DFT results

## Mo4ReS9Te (space group Cm), atomically thin sheet, 2L
r2SCAN+D3(BJ) results
remark: doubtful
E_vac − E_F: 4.00 eV

## Cu3Au-type PdCu3 (311), 4.4 Å thick film
r2SCAN+SOC results
E_vac − E_F: 4.70 eV